Simulation summary

We ran r2SCAN on the 193Ir Mössbauer spectrum of Mg7IrPt2 (P3m1) and found that its Mössbauer quadrupole splitting of iridium is 0.25 mm/s, its electric field gradient (EFG) V_zz at iridium nuclei is 1.59 ×10²¹ V/m² and its Ir quadrupolar asymmetry parameter η_Q is 0.00.

When AlSiP3 (Pnma) is calculated with r2SCAN, the effective mass of the hole polaron is 0.49 m₀.

When LiRhO2 (Fd-3m) is calculated with r2SCAN, the effective mass of the hole polaron is 17 m₀.

We ran r2SCAN on Sr2CmOsO6 (P21/c) and found that its absolute value of the nuclear quadrupole coupling constant of osmium is 32.7 MHz and its maximum osmium nuclear quadrupole resonance (NQR) frequency is 17.0 MHz.

We ran r²SCAN with HSE06 band edges on a gadolinium atom occupying a zirconium lattice site (Gd_Zr) in Zr3GeO8 (I-42m) (under growth conditions most conducive to the defect, on the 2a site at (0, 0, 0)) and found that its energy of defect formation with the Fermi level at the gap centre is -0.12 eV.

We ran r²SCAN+SOC on Zr6MnGa2 (P-62m) and found that its MAE density is 0.075 MJ/m³ and its magnetocrystalline anisotropy (MCA) is 0.085 meV per magnetic atom.

We ran r2SCAN on the 197Au Mössbauer spectrum of CaMg2Au2In2 (R-3m) and found that its Mössbauer quadrupole splitting of gold is 1.98 mm/s, its electric field gradient (EFG) V_zz at gold nuclei is 18.7 ×10²¹ V/m² and its Au quadrupolar asymmetry parameter η_Q is 0.00.

We ran r²SCAN+SOC on RuTa2O7F (Cmmm) and found that its MAE density is 0.23 MJ/m³ and its magnetocrystalline anisotropy (MCA) is 0.19 meV per magnetic atom.

When LaIr2Al3 (P6/mmm) is calculated with r2SCAN, the absolute value of the nuclear quadrupole coupling constant of iridium is 61.8 MHz and the maximum iridium nuclear quadrupole resonance (NQR) frequency is 30.9 MHz.

When ScCo2RhB (P4/mmm) is calculated with r²SCAN+SOC, the orbital moment of Co for c-axis magnetisation is 0.026 Bohr magnetons, the orbital moment of B for c-axis magnetisation is -0.003 Bohr magnetons and the orbital moment of B for a-axis magnetisation is 0.000 Bohr magnetons.

We ran r2SCAN on V2CuAl (P21/m) and found that its C55 is 31.2 GPa, its C15 is 30.9 GPa, its C25 is -13.7 GPa and its C35 is -0.8 GPa.

We ran r²SCAN+SOC on free carriers (electrons) in Sn3As2Te2S4 (R-3m) (remark: The undoped crystal's own electrons and holes change the coefficient by 10 μV/K or more up to 10¹⁸ per cm³ at 300 K, up to 10¹⁹ at 600 K and up to 10²⁰ at 900 K, and the second set's often at heavier doping and lower temperature too. Those values, of which some even have their sign reversed, hang on the gap, and on giving electrons and holes the same relaxation time. r2SCAN usually makes a gap too narrow. HSE06 gives these bands a gap of 0.18 eV) and found that its Seebeck coefficient S at T = 600 K and doping concentration 1e+19 cm⁻³ is -4 μV K⁻¹.

We ran r2SCAN on Zn4P6N12Te (I-43m) (absolute temperature 600 K) and found that its upper cut-off frequency enclosing 50% of the integrated spectral thermal conductivity κ(ω) is 57 cm-1 and its upper cut-off frequency enclosing 90% of the integrated spectral thermal conductivity κ(ω) is 326 cm-1.

We ran r²SCAN+rVV10 on Rb2MgPaS4 (P2/m) and found that its Pa local moment is 0.92 Bohr magnetons.

We ran r2SCAN on ScHfFeCu (P4mm) and found that its magnon band width is 357 meV.

We ran r2SCAN on Ni3Pt (C2/m) and found that its electric field gradient (EFG) V_zz at platinum nuclei is -6.56 ×10²¹ V/m² and its Pt quadrupolar asymmetry parameter η_Q is 0.39.